compound, symmetry, case, method, result
zinc-blende SiGe, #216, -, PET-MAD-S 1.6 (machine-learned potential), cell volume per atom 21.4 Å3/atom
GeSiO4(110), #20, film 10.0 angstroms in thickness, GGA-PBEsol, surface formation energy 1.04 J m⁻²
Sn2GeSi, #156, "V_Sn^× (next to 1 Ge and 3 Si), 32-site supercell", r²SCAN, density of electronic states g(E) within roughly 0.4 eV on either side of the Fermi level 0.236 states/eV per atom
Sn3SiGe2O12, P2, -, GGA-PBE, density ρ 4.120 g/cm³; ⟨dNN⟩ 1.788 angstrom; unit cell dimension a 6.019 angstrom; b-axis lattice constant 5.283 angstrom; lattice parameter c 9.146 angstrom; lattice angle β of the conventional cell 90.88 °